crystal, space group, case, functional, remark, result
orthorhombic Sb2Se3, Pnma, "C on Se's site, on the 4c site with 3 Sb neighbours at a mean 2.87 Å", HSE06 hybrid DFT, -, (+4/+2) level relative to the valence band maximum 0.47 eV; (+4/+2) level's depth below the conduction band minimum 0.98 eV; (+2/-2) level relative to the valence band maximum 0.70 eV; (+2/-2) level's depth below the conduction band minimum 0.74 eV
amorphous In-Zn oxide (In:Zn = 5:1), -, "In atom (with a share of the trapped electrons; neighbours O at 2.13, 2.27, 2.31, 2.34 and 2.49 Å; nearest metal Zn at 2.78 Å; 1.79 Å from the defect) at an O vacancy with one H 2.3 Å away (charge -1; as H on metal; the missing O was bonded to 1 In and 2 Zn; the metals nearest to the vacant site are Zn at 1.5 Å, Zn at 1.6 Å, In at 1.8 Å, In at 3.0 Å and In at 3.7 Å)", r2SCAN meta-GGA, "a learned potential made the glass; it may ionize in a larger cell; metals trap two of the electrons, and in HSE06 such forms are almost never as stable as charge +1", defect-induced increase in the s-electron population of the atom's sphere 0.12
Si4O5N2 on Si(001), -, "Si dangling bond (backed by three Si, a model of the Pb1 centre) with added Br near the interface, 1.1 Å into the Si from interface 2", HSE06 hybrid DFT, one site in one model; shallow levels aren't counted; a lower structure may be missing, q for all EF within the Si band gap 0.00 e
InGaZnO₄, P2/m, "V_In-Hf_In pair, Ga and Zn ordered in rows, charge -1, spin 1/2, on the In site with 6 O at a mean 2.19 Å and the In site with 6 O at a mean 2.19 Å, about C1 symmetry, nucleus: In with 6 O at 2.11 to 2.26 Å, 3.99 Å from the atom with the most spin", HSE06 hybrid DFT, "the sign means little, as η is near 1", NQCC of ¹¹⁵In -132 MHz; asymmetry of the EFG tensor 0.96
hydrogen interstitial near the interface between orthorhombic Hf₀.₅Zr₀.₅O₂(100) and amorphous Al₂O₃, -, "1.4 Å into the amorphous Al2O3 from interface 1, bonded to 1 O at charge +1, bonded to 1 Hf + 1 Zr at charge -1", TASK, one site in one model; shallow levels aren't counted; its depth differs with its charge, stable charge state with the Fermi level at the VBM of orthorhombic Hf₀.₅Zr₀.₅O₂ 1 e; stable charge state with the Fermi level at the CBM of orthorhombic Hf₀.₅Zr₀.₅O₂ -1 e
"Si₃H₈* → SiH₃SiH₂* + SiH₃* on Cl-precovered, Si-terminated CoSi₂(111) (9.0 Cl/nm²)", -, 1.12 nm² cell, harmonic transition-state theory on rev-vdW-DF2, "this method missed its lab check on clean surfaces' barriers; the surface itself rearranges; may include a further rebuilding of the surface; only an estimate, as no saddle converged", "log10(k1/s⁻¹), forward step, T = 200 °C -14.9; log10(k1/s⁻¹), forward step, T = 300 °C -9.9; log10(k1/s⁻¹), forward step, T = 400 °C -6.3; log10 of the reactive sticking probability at 300 °C, assuming no blocking by the layer -23.2"
otherwise bare GaSb(110), -, "reaction H* + H* → H2(g) (recombinative desorption) at two bonded surface atoms (Ga-H and Sb-H), 1.58 nm² cell", transition-state theory on RPBE//r²SCAN+rVV10, r2SCAN+rVV10 missed its lab check on barriers, "log10 of the rate coefficient for crossing the barrier, in s⁻¹, at 400 °C 5.6; log10 of the rate coefficient for crossing the barrier, in s⁻¹, at 550 °C 7.0; log10 of the rate coefficient for crossing the barrier, in s⁻¹, at 700 °C 8.0"
wurtzite GaN, P6₃mc, "Mn_Ga-Li_Ga pair, charge 0, spin 1, about Cs symmetry, nucleus: Ga with 4 N at 1.93 to 2.01 Å, 3.2 Å from the atom with the most spin, mean of 2 alike", PBEsol on HSE06 geometries, the isotropic part lacks core polarization, isotropic hyperfine parameter a(⁶⁹Ga) 28.8 MHz; ⁶⁹Ga anisotropic hyperfine parameter b (A∥ = a + 2b) 2.54 MHz
clean β-Si₃N₄(0001) slab, -, "surface N atom (bonded to 2 Si, and to C and Mo of the adsorbate; 0.3 Å below the adsorbate-free surface's top heavy atom) beside reacted Mo(CO)6 (split into C5MoO5 (on N and Si) and CO (on N and Si)), coverage 0.67 per nm²", HSE06 ΔSCF on r²SCAN+rVV10 geometries, "its lab check passed, but had no case like this; the surface is metastable, as it has a lower form; other products may be lower", "N 1s binding energy (referenced to the vacuum level of the adsorbate-free surface, calibrated to one measured line) 404.23 eV; N 1s chemical shift referenced to the substrate's own N 1s line 1.57 eV"
*TiCl₄ + *H → *TiCl₃ + *HCl on the mixed Si/Ti-terminated Ti₅Si₃(0001) surface, -, -, r²SCAN+rVV10//rev-vdW-DF2, "this method puts whole depositions too far uphill; run without spin, with rev-vdW-DF2's change with spin added; the program warned about an electronic state", ΔE_rxn (species adsorbed separately) 1.51 eV
argutite (GeO₂), -, "V_O-V_O pair, charge +1, spin 1/2, about C2h symmetry, nucleus: O with 3 Ge at 1.86 to 1.87 Å, 1.86 Å from the atom with the most spin, mean of 2 alike", HSE06 hybrid DFT, -, principal component of A(¹⁷O) with the smallest absolute value -38.4 MHz; ¹⁷O HFC principal value Aii (second largest in magnitude) -38.6 MHz; oxygen-17 hyperfine interaction tensor eigenvalue farthest from zero -60.2 MHz; core-polarization contribution to the ¹⁷O isotropic hyperfine coupling constant 5.12 MHz
zinc-blende InP, F4̄3m, "Hᵢ-V_P pair, charge +1, spin 1/2, about Cs symmetry, nucleus: In with 3 P at 2.56 to 2.60 Å, with the most spin", PBEsol on HSE06 geometries, this charge is never the stable one; the isotropic part lacks core polarization, indium-115 isotropic HFC constant 2290 MHz; ¹¹⁵In dipolar hyperfine coupling T (A∥ = A_iso + 2T) 101 MHz
a regular Si-O bond near the interface of SiO2 on the polar faces of Al0.25Ga0.75N, -, "1.4 Å into the amorphous SiO2 from interface 2, the N face, (000-1), of Al0.25Ga0.75N against SiO2, total charge 0, reaction: Si-O + H2 → Si-H + H-O", r²SCAN+rVV10, one path at one site in one model; the bonds that change differ from those named; the reactants have a lower arrangement; not checked against measurements, activation energy of the forward reaction 2.93 eV
tetragonal PbTiO3, P4mm, interstitial Cl, DD-RSH-CAM, the guest may have taken a host atom's site, Cl–Ti nearest-neighbour bond length for charge +3 2.45 Å
amorphous In-Zn oxide (In:Zn = 2:1), -, "In atom (neighbours O at 2.06, 2.10, 2.16 and 2.20 Å; H at 1.92 Å; nearest metal Zn at 2.93 Å; 1.92 Å from the defect) at an O vacancy holding one H (charge +1; as H on metal; the missing O was bonded to 3 In and 1 Zn; nearest metals In at 2.1 Å, Zn at 2.4 Å, In at 2.6 Å, In at 2.7 Å and In at 3.0 Å)", r2SCAN meta-GGA, "not checked against measurements; a learned potential made the glass; includes a lasting rearrangement of the glass; without the cell's charged background, about 0.2 eV higher per unit of positive charge; with the core hole its sign may differ", "initial-state In 1s core-level shift (CLS) from the mean In binding energy in the defect-free film 0.31 eV; initial-state contribution to the In 1s binding energy shift, referenced to the same atom with no defect present 0.59 eV"
Ca-doped rocksalt Zn₀.₆₇Mg₀.₃₃O with 8.33% of the cation sites substituted, -, "stress-free, one quasi-random Zn28Mg16Ca4O48 cell", DFT (PBEsol), not checked against measurements, lattice constant a 4.294 Å